Computed values

Within GGA-PBEsol, a thin film exposing the (100) face of BaHCl (barium hydride chloride) (about 9 Å thick, with Pb for the outermost Ba) is found to have a height difference Δz between the highest and lowest atoms of 6.479 Å and a first-neighbor distance from a substitutional site to the film's host atoms of 1.984 Å.
Within rev-vdW-DF2, Tl(Pb) (site 1 of 4) in tetragonal Pb2ZnO3 (space group P4mm, tetragonal) (12.5% Tl) is found to have a lattice parameter a of 4.009 Å, a unit cell dimension c of 12.97 Å, an average bond length at the dopant site (4 nearest neighbors) of 2.517 Å and a volume change per atom of -3.167 %.
orthorhombic HfPdSi(001) (space group Pnma, orthorhombic) (3.8 Å film) was studied in PET-OMat-S (machine-learned potential), where its γ_surf equals 2.00 J m-2.
tetragonal ordered Mg0.2Cd0.8Ag (space group P4/mmm, tetragonal) was studied in r²SCAN, where its DOS within ~0.4 eV of EF equals 0.245 states/eV per atom.
monoclinic ordered Si1.5Ge0.5C(100) (space group C2, monoclinic) (10.2 Å film) was studied in DFT-LDA, where its electron affinity equals 4.84 eV.
monoclinic ordered Mg0.5Zn0.5O (space group Cm, monoclinic) was studied in r²SCAN, where its closest atom–atom distance equals 1.958 Å.
Within GGA-PBEsol, a freestanding sheet of monoclinic PtPdSe2S2 (space group Pc, monoclinic) (2 layers) is found to have an electron affinity of 4.56 eV.
Within DFT-LDA, a freestanding sheet of rhombohedral ScSbSeTe2 (space group R3m, rhombohedral) (1 layer) is found to have a calculated Eg^dir of 1.122 eV.
Within WC, orthorhombic ordered W0.5Mo0.5C (space group Pmm2, orthorhombic) is found to have a DOS within ~0.4 eV of EF of 0.189 states/eV per atom.
The (111) surface of CeB6 (space group Pm-3m) (4.7 Å film) was studied in GGA-PBEsol, where its max. atomic spin moment ms equals 0.488 μ_B.
A thin film exposing the (110) face of TiAl (titanium aluminide) (about 8 Å thick ({100} on the underlying cubic axes), with Ga for the outermost Al) was studied in GGA-PBE, where its total magnetic moment per atom equals 0.12 μ_B/atom.
Within AM05, hexagonal BaGa5 (space group P6/mmm, hexagonal) is found to have a calculated E_gap of 0.00 eV.
Ti(Mo) in monoclinic MoAg (space group P2_1/m, monoclinic) (1 in 16) was studied in r²SCAN (remark: doubtful: it includes the strain energy of another functional's geometry), where its substitution energy equals -0.73 eV.
Within GGA-PBEsol, wurtzite aluminum phosphide(10-10) (space group P6_3mc, hexagonal) (10.0 Å film) is found to have an electron affinity of 4.00 eV.
Within GGA-PBEsol, cubic ordered Sn0.25Si0.75C (space group P-43m, cubic) is found to have a Vickers hardness (empirical model) of 22.30 GPa, a longitudinal sound velocity vl (polycrystalline) of 9.344 km s⁻¹, a speed of sound (shear waves, polycrystal) of 5.726 km s⁻¹ and an elastic Debye temperature θD of 832.1 K.
Ti substituting for Nb (3-fold site) in KLiNb2O6 (space group P1) (1 in 6) was studied in GGA-PBE, where its net μ_spin per cell equals 0.998 μ_B and its max. atomic spin moment ms equals 0.146 μ_B.